r2SCAN gives vanadium in an interstitial position in cubic nickel silicide (NiSi$_{2}$) in No. 225 a q$_{Bader}$(V) of 0.78 e, a V site moment, m(V) of 0 μB, a trace of the relaxation volume tensor of 7.8 Å^3, a minimum V-Si distance of 2.43 Å and a minimum V-Ni distance of 2.76 Å.

r2SCAN gives V on Rh's site in RhSi in Pnma a q$_{Bader}$(V) of 1.02 e, a V site moment, m(V) of 1.73 μB, a trace of the relaxation volume tensor of 1.7 Å^3, a minimum V-Si distance of 2.47 Å and a minimum V-Rh distance of 2.81 Å.

r2SCAN gives vanadium diffusion via vacancies in hexagonal tungsten carbide (WC) in No. 187 (W-site substitutional–vacancy pair, vacancy also on the W site) a Bader atomic charge of vanadium in the transition-state configuration of 1.48 e, a m_V at the TS of 0 μB, a saddle-point relaxation volume of -1.8 Å^3 and a minimum V-C distance at the transition state of 2.17 Å.

r2SCAN gives cubic vanadium nitride (VN) in No. 225 a QTAIM atomic charge of V surrounded by 6 N of 1.69 e and a QTAIM atomic charge of N surrounded by 6 V of -1.69 e.